We ran r²SCAN+D4 on an Au1 Ba2 N2(010) slab (C2/c) (t_film = 6.4 Å) and found that its surface energy is 0.62 J/m².